We ran transition-state theory on ωB97M-V//r²SCAN+rVV10 with a CCSD(T) cluster correction on the reaction N-Zr(NEtMe)3* + NH3 → N-Zr(NH2)(NEtMe)2* + HNEtMe (co-reactant's ligand exchange; following N-H* + Zr(NEtMe)4 → N-Zr(NEtMe)3* + HNEtMe; the grafted Zr is bonded to one NH and one NH2 of the surface) on NH₂/NH-terminated β-Si₃N₄(0001) (6.0 NH₂ nm⁻², 6.0 NH nm⁻²) (periodic surface cell, 1.50 nm²) (remark: r2SCAN+rVV10 missed its lab check on barriers) and found that its log10 of the reaction rate per free site in s⁻¹ from the gas at 1 Torr and 100 °C is -2.7, its log10 of the reaction rate per free site in s⁻¹ from the gas at 1 Torr and 200 °C is -1.6, its log10 of the reaction rate per free site in s⁻¹ from the gas at 1 Torr and 300 °C is -0.8, its log10 of the reaction rate per free site in s⁻¹ from the gas at 1 Torr and 400 °C is -0.3, its lg(k/s⁻¹), adsorbed state → TS, at 100 °C is 0.5 and its lg(k/s⁻¹), adsorbed state → TS, at 200 °C is 3.2.
We ran ωB97M-V/SMD//B3LYP-D4 on the aqueous cleavage of the Si-H bond of Si-H on the dimer of a nine-atom cage cut from Si(100) and capped with H (a cluster model of silicon) by NH2O⁻ (3 additional explicit water molecules, 1 M etchant, associative mechanism) (remark: this method missed its lab check) and found that its electronic energy of the pre-reaction complex with respect to the separated reactants is -30.6 kJ/mol, its ΔE‡_el (separated reactants → TS1, Si-O bond formation) is -38.3 kJ/mol, its ΔEel(separated reactants → intermediate adduct) is -57.9 kJ/mol, its electronic energy of the second transition state (Si–H bond breaking with hydrogen transfer) with respect to the isolated reactants is 38.0 kJ/mol and its electronic energy change from the isolated reactants to the product complex is -89.3 kJ/mol.
We ran DFT-r2SCAN on an Ir_Ta center in tantalum metal (Ta) in Im3̄m (remark: not checked against measurements) and found that its solution energy of Ir relative to bulk Ir is -2.04 eV.
We ran DFT-r2SCAN on B on Ga's site next to interstitial N in wurtzite GaN in P63mc (charge +1, Cs symmetry, local vibrational mode: the 7th highest of 8, shared by the defect's B and N, in a phonon gap) and found that its mode KE fraction on one Ga (2.08 Å from defect N) is 0.03 and its angle between the c axis and the displacement of the defect N atom is 10 °.
We ran HSE06 (partly with r²SCAN force constants) + T-matrix and Boltzmann transport on a Mo_C center in diamond (carbon) (RTA at 300 K, 1×10²⁰ cm⁻³ defects in the +2 charge state, Mo displaced from the lattice site on relaxation, without phonon–carrier scattering) (remark: the same calculation in r2SCAN missed its lab check on dopants that give free carriers; from a small supercell, whose images affect the defect strongly) and found that its upper cutoff frequency for 50% of the cumulative phonon thermal conductivity is 4.8 THz and its phonon mean free path Λ corresponding to a normalized cumulative thermal conductivity of 50% is 770 nm.
When the reaction Si-O + NH3 → Si-NH2 + H-O of one molecule with one Si-O bond in densified glassy SiO₂ (single reaction site picked for a low TS: breaking bond 1.65 Å, first shell of attacked Si 4 O, first shell of leaving O 2 Si, angle at leaving atom 123°) is calculated with r²SCAN+rVV10 (remark: not checked against measurements; the glass is a bond-switching model), the energy of the pre-reaction complex relative to the gas-phase molecule and the bare glass is -0.63 eV.
We ran PBE0-D3(BJ)//ωB97X-D3(BJ) on the gas-phase ligand exchange Pt(CH3)2(CO)2 + SiCl(CH3)3 → Pt(CH3)Cl(CO)2 + Si(CH3)4 (remark: not checked against measurements) and found that its ΔHr(T = 298 K) is 12.3 kJ/mol.
When a Mo_Sn center in rutile stannic oxide (charge 0, spin 1, about C2h symmetry, nucleus: Sn with 6 O at 2.06 to 2.08 Å, 3.2 Å from the atom with the most spin, mean of 2 alike) is calculated with PBEsol on HSE06 geometries (remark: not a gapped ground state in this method), the local spin population from Voronoi analysis is 0.021 electrons.
When an orthorhombic (Pca2_1) Hf₀.₅Zr₀.₅O₂(111) ferroelectric capacitor with Ru(0001) electrodes at zero bias (6 cation planes thick, ordered alloy, hcp Ru strained to fit the film, abrupt single-domain model, polarization counted from cubic fluorite, with Mg in place of all the outermost cations and 1 O removed for each outermost cation at its top interface, polarized away from the top interface, planes counted from the interface that the polarization points away from) is calculated with r²SCAN+rVV10 (remark: not checked against measurements), the DOS(EF) of cation plane 1 is 0.014 per eV per cation, the DOS(EF) of cation plane 2 is 0.0072 per eV per cation, the DOS(EF) of cation plane 3 is 0.00032 per eV per cation, the DOS(EF) of cation plane 4 is 0.00030 per eV per cation, the DOS(EF) of cation plane 5 is 0.0054 per eV per cation and the DOS(EF) of cation plane 6 is 0.12 per eV per cation.
We ran rev-vdW-DF2 on CH3C(CH2)NC(CH2)NC(CH3)CH3 adsorbed on Al/Cu-terminated η2-CuAl(001) (axes b < c < a) and found that its net charge of the adsorbed species by Bader analysis is -2.18 e, its work function change upon adsorption at one adsorbate per 1.48 nm² is -0.44 eV and its ω_max of the adsorbate (harmonic) is 3190 cm^-1.
We ran r²SCAN+rVV10 on NH₂ adsorbed on the clean m-WO₃(001) surface (associative (non-dissociative) adsorption at 0.92 nm⁻²) and found that its surface deformation energy is 0.23 eV, its adsorbate distortion energy is 0.04 eV, its interaction energy between the distorted adsorbate and distorted surface is -1.61 eV, its change in nonlocal dispersion energy on adsorption is -0.18 eV, its adsorption-induced change in zero-point energy is 0.13 eV and its ω_max of the adsorbate (harmonic) is 3514 cm^-1.
We ran CCSD(T)//ωB97X-D3(BJ) on the gas-phase dissociative electron attachment e⁻ + AsCl2(NHtBu) → AsCl(NHtBu) + Cl⁻ (remark: not checked against measurements) and found that its thermodynamic threshold energy at 0 K is -0.21 eV.
When a Se_O center in monoclinic zirconium oxide in P2₁/c (O site with 4 Zr ligands, mean bond length 2.21 Å, net spin moment 0 μB when the charge is +4 and 1 μB when it is +3, metastable geometry at charge +3) is calculated with DD-r²SCAN (remark: it has rearranged away from the named sites; one charge is never the lowest (negative U)), the (4+/3+) charge transition level above the VBM is 3.10 eV and the (4+/3+) charge transition level below the CBM is 2.91 eV.
When Hf₀.₅Zr₀.₅O₂ in the tetragonal P42/nmc phase with 3.12% calcium and 6.25% tantalum substitution on the cation sublattice (no applied stress, one SQS realization with cell contents Zr₁₅Hf₁₄Ta₂CaO₆₄) is calculated with DFT-PBEsol (remark: the same calculation in r2SCAN+rVV10 missed its lab check; the tetragonal cell is distorted, and is tetragonal only on average), the orientationally averaged static dielectric constant, clamped cell is 34.1, the lowest principal static κ at fixed strain is 25.0, the intermediate principal static κ at fixed strain is 35.8 and the ε_max^S (static, largest principal value) is 41.5.
We ran DFT-r2SCAN on Pca2₁ HfO₂ with Mg on 3.12% and W on 3.12% of the cation sites (zero stress, single Hf₃₀MgWO₆₄ SQS, lowest-energy unconstrained switching path found, 32 f.u. reversed) (remark: not checked against measurements) and found that its polarisation switching barrier is 61.2 meV per formula unit.
We ran DFT-r2SCAN on Zn₂SnO₄ (P₄₁₂₂) with W replacing 12.5% of the Zn atoms, i.e. 3.1×10²¹ W atoms per cm³ (neutral impurity under periodic boundary conditions, site surrounded by 6 O, site-symmetry group 2, cell held at the undoped r2SCAN lattice, without spin-orbit coupling) (remark: the same calculation in HSE06 missed its lab check) and found that its calculated carrier-induced bandgap shift at matched electron density (undoped host, uniform neutralising background) is -0.042 eV, its increase in the optical gap ΔEg,opt (undoped host, equal electron density in jellium) is 1.892 eV, its m*e,opt of the undoped host at matched carrier density with jellium compensation is 0.585 m_e and its unscreened ωp of the jellium-compensated pristine host at equal electron concentration is 2.70 eV.
When a Co atom (bonded to 7 C, and to Ir of the surface) of intact adsorbed CoCp(CO)2 on Ir(111) with a quarter monolayer of O adsorbed at fcc hollows in a (2×2) pattern (0.98 nm⁻² coverage) is calculated with r²SCAN+rVV10 (remark: at best metastable, as a reacted form is lower; a bond of the surface opens), the minimum Co–C bond length is 1.89 Å, the longest Co–C bond is 2.19 Å, the adsorbate–substrate bond distance d(Co–Ir) is 2.71 Å and the height along the surface normal, measured from the adsorbate-free slab's topmost heavy atom is 1.0 Å.
We ran DFT-r2SCAN on a Ga atom (bonded to 4 O; 2.89 Å from the defect) at an O vacancy holding one H (charge +1; as H on metal; the missing O was bonded to 3 Ga; nearest metals Ga at 1.9 Å, Ga at 2.0 Å, Ga at 2.1 Å, Ga at 3.0 Å and Ga at 3.5 Å) in gallium zinc oxide (amorphous, 5 Ga per 1 Zn) (remark: not checked against measurements; a learned potential made the glass; without the cell's charged background, about 0.2 eV higher per unit of positive charge; with the core hole its sign may differ) and found that its initial-state contribution to the Ga 1s binding energy shift from the average over Ga atoms in the defect-free film is -0.03 eV and its change in the atom's initial-state Ga 1s binding energy on introducing the defect is -0.05 eV.
When the reaction in which H₂O₂ in water oxidizes the germanium–silicon bond of the SiGe model cluster GeH₂(SiH₃)-SiH₃ (with 2 extra water molecules treated explicitly, 1 mol L⁻¹ etchant, oxidation via a multistep mechanism) is calculated with PBE0-D3(BJ)/SMD//B3LYP-D4 (remark: this method missed its lab check), the free energy of the pre-reaction complex with respect to the isolated reactants at 25 °C is 25.2 kJ/mol, the G(intermediate) − G(separated reactants) with the bond still intact at 25 °C is 117.2 kJ/mol, the Gibbs energy of the second transition state relative to the separated reactants (Ge-O forms, Ge-Si breaks, O-O breaks and H transfer, 25 °C) is 125.9 kJ/mol and the G(product complex) − G(separated reactants) at 25 °C is -379.9 kJ/mol.
We ran PBEsol on HSE06 geometries on F on O's site next to interstitial H in HfO2 in Pca21 (charge -1, spin 1/2, on the O site with 3 Hf at a mean 2.10 Å, about C1 symmetry, nucleus: Hf with 1 H at 1.98 Å, 6 O at 2.07 to 2.58 Å and 1 F at 2.54 Å, with the most spin) (remark: hardly checked against measurements for such a metal; this charge is never the stable one; the electron may be partly the host's own; the orbital term is left out, and may be large; the isotropic part lacks core polarization) and found that its ¹⁷⁷Hf isotropic hyperfine parameter a_iso is 53.5 MHz and its ¹⁷⁷Hf dipolar HFC A_dip (A∥ = A_iso + 2A_dip) is 6.41 MHz.
When the gas-phase dissociative ionization e⁻ + MnCp(CO)(OH2) → MnCp(OH2) + CO⁺ + 2 e⁻ is calculated with PBE0-D3(BJ)//ωB97X-D3(BJ) (remark: not checked against measurements; a ground state's spin is unsure), the thermodynamic threshold energy at 0 K is 15.15 eV.
When the gas-phase dissociative electron attachment e⁻ + Sc(NH2)(OEt)2 → Sc(OEt)2⁻ + NH2 is calculated with B2GP-PLYP-D3(BJ)//ωB97X-D3(BJ) (remark: not checked against measurements), the thermodynamic threshold energy at 0 K is 3.60 eV.
When magnesium-doped Hf₀.₂₅Zr₀.₇₅O₂ in the polar Pca2_1 phase, Mg on 6.25% of cation sites with compensating V_O on 3.12% of O sites (no applied stress, one quasirandom Zr₂₃Hf₇Mg₂O₆₂ supercell, single-domain homogeneous reversal by way of the T phase (P4_2/nmc)) is calculated with DFT-PBEsol (remark: not checked against measurements), the polarisation switching barrier is 23.3 meV per formula unit, the ΔE between final and initial polarization states, E_final − E_initial, with dopants kept on their original sites is 5.1 meV per formula unit and the c-axis spontaneous polarization, half the polarization change on switching is 46.0 μC/cm2.
When the reaction Cu(OiPr)2* → Cu vacancy + Cu(OiPr)2(g) at a top Cu atom (originally bonded to 4 Cl) on (001)-oriented CuCl₂ surface (1.67 nm^2 surface supercell) is calculated with rev-vdW-DF2//r²SCAN+rVV10 (remark: not checked against measurements; a lower magnetic state may exist; a state may be metastable; its electronic state is in doubt), the desorption energy (E_des) of the etch product is 2.47 eV.
We ran DFT-r2SCAN on a Ga atom (bonded to 5 O; 2.42 Å from the defect) at an O vacancy (charge +2; the missing O was bonded to 2 In, 1 Ga and 1 Zn; nearest metals In at 2.1 Å, Ga at 2.4 Å, In at 2.7 Å, Zn at 2.7 Å and In at 3.5 Å) in amorphous In-Ga-Zn oxide (In:Ga:Zn = 2:1:1) (remark: such values missed their lab check; a learned potential made the glass) and found that its C_Q(⁷¹Ga) is -20.4 MHz and its electric-field-gradient (EFG) asymmetry η is 0.63.
We ran HSE06 on r²SCAN geometries on the O atom (of those within 4 Å) whose 1s level changes most at an O vacancy (charge +2) in amorphous In-Ga oxide (In:Ga = 2:1) (remark: such values missed their lab check; a learned potential made the glass; some sites aren't minima in HSE06; some sites include a lasting rearrangement of the glass) and found that its mean magnitude of the ¹⁷O quadrupolar coupling constant C_Q over 35 sites is 4.38 MHz, its lower end of the range of ¹⁷O C_Q magnitudes across 35 sites is 1.74 MHz, its 35-site maximum of the magnitude of C_Q = eQV_zz/h for O-17 is 6.36 MHz, its 1σ width of the distribution of oxygen-17 quadrupolar coupling (C_Q) magnitudes over 35 sites is 1.41 MHz, its average absolute ¹⁷O quadrupole coupling constant C_Q for the 11 sites where O is bonded to 2 In and 1 Ga is 5.06 MHz and its average absolute ¹⁷O quadrupole coupling constant C_Q for the 7 sites where O is bonded to 2 In and 2 Ga is 2.89 MHz.
We ran r²SCAN on HSE06 geometries on Cr on Ti's site in anatase TiO2 in I41/amd (charge 0, spin 1, about C2v symmetry, nucleus: O with 2 Ti at 1.88 to 1.89 Å and 1 Cr at 2.06 Å, 2.06 Å from the atom with the most spin) (remark: in a test radical the isotropic part was over 25% off the all-electron value) and found that its ¹⁷O hyperfine coupling (Axx + Ayy + Azz)/3 is -0.83 MHz and its ¹⁷O dipolar hyperfine coupling T (A∥ = a_iso + 2T) is -1.82 MHz.
We ran r²SCAN on r²SCAN+rVV10 geometries on a C atom (in C6H17N2OZr; bonded to 3 H and N; one of 2 alike) of the adsorbed product of the step O-Zr(NEtMe)3* + H2O → O-Zr(NEtMe)2(OH)* + HNEtMe (earlier: Zr(NEtMe)4 binds at O-H and loses NEtMe as HNEtMe) on hydroxylated (0001) slab of hexagonal La₂O₃ (OH coverage: 10.0 nm⁻²) (0.83 nm⁻² coverage) (remark: one of several forms of this termination; the surface is metastable, as it has a lower form; the product may have lower forms) and found that its C Bader charge (ground state) is 0.42 e and its highest minus lowest initial-state C 1s core-level shift (CLS) among like atoms is 0.28 eV.
When adsorbed AlH(CH₃)₂ on IrAl(110) (mixed Al/Ir termination, F precoverage 9.8 nm⁻²) (cell cross-section 1.02 nm^2) is calculated with optB88-vdW//rev-vdW-DF2 (remark: the same calculation in rev-vdW-DF2 missed its lab check on clean surfaces; the surface itself rearranges; the layer rearranges into a higher form than its reference, and a lower one may exist; an adsorbed state may be short-lived; it may split as it lands; the layer has a lower arrangement that the search missed; the search may have missed a lower arrangement of the layer; may include a further rebuilding of the surface), the surface binding energy of the adsorbate, Eb (negative if bound) is -3.93 eV.
We ran PBEsol on HSE06 geometries on the (Coᵢ + Zn_Si) complex in c-elemental silicon (charge 0, spin 1/2, about Cs symmetry, nucleus: Si with 3 Si at 2.33 to 2.37 Å, 1 Zn at 2.44 Å and 1 Co at 2.64 Å, 2.64 Å from the atom with the most spin, mean of 2 alike) (remark: the ground state is unsure; may be spin-contaminated; the isotropic part lacks core polarization) and found that its ²⁹Si Fermi contact term is -45.3 MHz and its axial component b of the ²⁹Si hyperfine tensor (A∥ = a + 2b) is -6.91 MHz.
When the (V_In + N_O) complex in indium gallium zinc oxide (InGaZnO₄) in P2/m (Ga and Zn ordered in rows, charge +1, spin 1/2, on the In site with 6 O at a mean 2.19 Å and the O site with 1 Ga and 3 In at a mean 2.15 Å, about C1 symmetry, nucleus: O with 1 N at 1.37 Å and 2 In at 2.21 to 2.26 Å, 1.37 Å from the atom with the most spin) is calculated with DFT-HSE06, the oxygen-17 hyperfine interaction tensor eigenvalue closest to zero is 4.10 MHz, the intermediate-magnitude principal value of the ¹⁷O hyperfine tensor is 7.01 MHz, the largest-magnitude principal value of the ¹⁷O hyperfine tensor is -70.4 MHz and the core contribution to the ¹⁷O Fermi contact term is 18.8 MHz.
We ran DD-r²SCAN on the (F_O + Al_Sc) complex in bixbyite scandium(III) oxide (most stable geometry for each charge state) (remark: not checked against measurements) and found that its (+/0) charge transition level above the VBM is 5.92 eV, its pressure dependence of the (+1/0) level above EV, d(ET − EV)/dP is 7 meV/GPa and its ∂(E_CBM − ε(+1/0))/∂P is 1 meV/GPa.